{"compound": "bare Mo(110) vs. a-HfO2 (6.7 OH/nm²)", "system": "initial uptake of MoCl5 after the inhibitor pyridine (100 Pa; a full layer wherever it stays), precursor pressure of 10 Pa", "method": "transition-state theory on r2SCAN+rVV10 (no better than guessing on published processes)", "remark": "this method missed its lab check on sticking probabilities; first steps on ideal surfaces, not a film's selectivity; one patch of a glass that a learned potential made; the limits are for a further step that takes 1 s or no time; this approach missed its lab check on selectivity; uptake on HfO2 may be too high; uptake on Mo(110) may be too high", "lower limit of log10 of the uptake-rate ratio Mo(110)/HfO2 at 550 °C": -4.7, "orders of magnitude by which uptake on Mo(110) is faster than on HfO2 at 550 °C, upper limit": 0.0}
{"compound": "decomposition of surface-bound OC(O)CFO to surface-bound CFC(O)O and oxygen adatom on Cu(111)", "method": "harmonic transition-state theory on rev-vdW-DF2", "remark": "this method missed its lab check on barriers", "log10(kf/s⁻¹) at 200 °C": -13.0, "log10(kf/s⁻¹) at 300 °C": -8.7, "log10(kf/s⁻¹) at 400 °C": -5.7, "base-10 logarithm of the per-site reverse rate constant in s⁻¹ at 300 °C and unit coverages": 7.7}